formula & symmetry & theory & remark & relative energy E$_{rel}$ vs. the NiAs-type polymorph [meV/atom] \\
\hline
wurtzite cadmium selenide & P6$_{3}$mc & MACE-MPA-0 (machine-learned potential) & doubtful: it includes the strain energy of another functional's geometry & -179.1 \\